* gaseous ReO2F, name: fluorodioxorhenium: G0W0@ωB97X-D3(BJ)//ωB97X-D3(BJ) (remark: not checked against measurements) binding energy of occupied level 7, counted from the highest, with levels of like energy grouped 15.9 eV, binding energy of occupied level 8, counted from the highest, with levels of like energy grouped 16.8 eV, binding energy of occupied level 9, counted from the highest, with levels of like energy grouped 17.3 eV, binding energy of occupied level 10, counted from the highest, with levels of like energy grouped 18.2 eV, binding energy of occupied level 11, counted from the highest, with levels of like energy grouped 29.6 eV, binding energy of occupied level 12, counted from the highest, with levels of like energy grouped 30.3 eV